Calculated properties

When Cs₂I₆MnNi (P-3m1) (ε = -3.6% along [1-100], all other strain components zero) is calculated with DFT (PBE) (remark: doubtful), the mh* (harmonic average over directions) is 1.511 m_0.

When ordered Sn₀.₂Si₀.₈C (P3m1) (uniaxially strained by +3% along [11-20]) is calculated with DFT (PBEsol), the lattice parameter a is 3.182 angstrom, the c-axis lattice parameter is 13.03 angstrom, the calculated density is 4.156 g/cm³, the average nearest-neighbor distance ⟨dNN⟩ is 1.905 angstrom, the shortest C nearest-neighbour distance is 1.848 angstrom and the d_max from C to its first coordination shell is 2.061 angstrom.